Formula  Space group  Theory  Remark  E_mix (ref. PbF2 and HgF2, both Fm-3m) [meV atom⁻¹]
HgPb3F8  Pm-3m  LDA (VWN)  doubtful: it includes the strain energy of another functional's geometry  -3.171